Calculated properties

With SCAN, we obtain for a neutral vacant Si site (site 1 of 5) in monoclinic ordered Si0.5Ge0.3Sn0.2 (Cm, no. 8) (30-atom host supercell) a calculated energy gap between occupied and unoccupied states of 0.000 eV.